Ba8Pb2AsP (Amm2) by MACE-MPA-0 (machine-learned potential) → formation energy -0.58 eV per atom
orthorhombic SnSi$_2$O$_6$ (No. 21), +2% strain applied along the [010] axis by PET-OMat-S (machine-learned potential) → volume 16.6 Å³ per atom
tetragonal LaIrGe (No. 109) by DFT-r2SCAN → volume 22.7 Å³ per atom
hexagonal PtGe (platinum monogermanide) (No. 186) by DFT-PBEsol (remark: without LO-TO splitting) → highest zone-center phonon 265 cm⁻¹